DFT results

When Nb3CrC4 [Pm-3m] is calculated with SevenNet-0 (machine-learned potential), the isotropic aggregate VS is 4.256 km s⁻¹ and the Debye temperature from elastic constants is 638.2 K. When BeZn4SeTe4 [R3m, No. 160] is calculated with DFT-PBEsol, the Debye temperature from elastic constants is 247.8 K. We ran hybrid DFT (HSE06) on MgCd3Te2S2 [Fmm2, No. 42] and found that its theoretical density is 4.792 g/cc, its mean nearest-neighbor separation is 2.599 Å, its a-axis length is 8.748 Å, its b is 8.763 Å, its unit-cell parameter c is 12.31 Å and its average distance from Te to its 4 nearest neighbors is 2.790 Å. When AuCu2PS4 [I-42m, No. 121] is calculated with DFT-PBEsol (remark: without LO-TO splitting), the highest optical phonon frequency at Γ is 457 cm-1. When Cu2CoIrS4 [Pm, No. 6] is calculated with DFT-PBEsol, the bulk modulus B0 is 119 GPa. When delafossite copper aluminum oxide [R-3m, No. 166] is calculated with DFT (r2SCAN), the E_f is -2.34 eV per atom. When CsRhSe2 [P-3m1, No. 164] is calculated with PET-OMat-S (machine-learned potential), the bulk modulus B0 is 50 GPa. We ran DFT-PBEsol on InAlTe2 [I4/mcm] and found that its lowest zone-centre optic mode frequency (negative when imaginary) is -35.23 cm-1. We ran DFT (r2SCAN) on Pb6SSe3Te2 [Pmm2] and found that its mean atomic volume is 30.8 A^3/atom. We ran DFT-PBEsol on strontium telluride [P63/mmc, No. 194] (-2.4% [11-20] uniaxial strain) and found that its mean atomic volume is 36.2 A^3/atom. When TiTa2W3 [P4/mmm] is calculated with PET-OMAD-S (machine-learned potential), the bulk modulus B0 is 213 GPa. We ran hybrid DFT (HSE06) on K2PbTiTe4 [P2/m, No. 10] and found that its mean atomic volume is 34.3 A^3/atom.